First-principles data

Q: What does MACE-MPA-0 (machine-learned potential) give for WV$_{2}$Si$_{5}$Ge (C2, #5)?
A: The shear modulus (Hill average) is 155.8 GPa, the Young's modulus (Hill average) is 381.2 GPa, the highest zone-centre vibration of the computed cell is 418.7 cm⁻¹, the energy of mixing from V2WSi6 and V2WGe6 in the C222 structure is 21.32 meV/atom, the Poisson's ratio (Hill average) is 0.224 and the longitudinal speed of sound in a polycrystal is 7.920 km/s.

Task: estimate the EV93 result for ZnTi$_{2}$Zr$_{3}$ (110) (P4/mmm, #123) (8.6 Å film).
Answer: density of states within about 0.2 eV of the Fermi level 1.504 states/eV per atom

Task: estimate the r²SCAN result for a neutral Fe-on-I antisite defect in FeK$_{2}$O$_{6}$I (Fm$\bar{3}$m, #225) (40-atom cell, from the pure elements) (remark: not the ground state; doubtful).
Answer: defect formation energy -0.3 eV

Task: estimate the DFT-LDA result for SnPb$_{3}$Se$_{2}$Te$_{2}$ (Cm, #8) (remark: doubtful).
Answer: hole mass (harmonic mean over directions) 0.194 m_e

Task: estimate the r²SCAN result for Al-site Mn in γ-AlTi (1 in 16).
Answer: lattice constant a 2.814 Å, lattice constant c 4.008 Å, mean distance from the doped site to its 12 nearest neighbours 2.740 Å and change in volume per atom -1.171 %

Q: What does r²SCAN give for a neutral Cu-site vacancy in quadruple perovskite Mn$_{4}$Cu$_{3}$CaO$_{12}$ (Im$\bar{3}$, #204) (40-atom cell) (remark: doubtful)?
A: The mean outward shift of the defect site's first shell of neighbours is 0.062 Å and the largest shift of a host atom is 0.073 Å.

Task: estimate the r²SCAN+SOC result for Ge-site Si in Zn$_{2}$Rh$_{4}$TiGe (P4/mmm, #123) (1 in 4) (remark: doubtful: it includes the strain energy of another functional's geometry).
Answer: substitution energy -0.7 eV

Q: What does DFT-LDA give for Y-site Hf in beta-Y$_{2}$Si$_{2}$O$_{7}$ (1 in 6) (remark: doubtful: differences from other cells or methods may come from unequal k-meshes, smearings or other settings)?
A: The largest spin moment on one atom is 0.200 μB.